AgCuHgSiSe$_4$ (I-4) by DFT-r2SCAN => rms displacement along one axis at 298 K (Ag) 0.179 Å, rms displacement along one axis at 298 K (Cu) 0.151 Å, rms displacement along one axis at 298 K (Hg) 0.172 Å, rms displacement along one axis at 298 K (Si) 0.100 Å, rms displacement along one axis at 298 K (Se) 0.120 Å
CdI2-type VI2 (P-3m1) by r2SCAN+U+rVV10 => rms displacement along one axis at 298 K (V) 0.112 Å, rms displacement along one axis at 298 K (I) 0.116 Å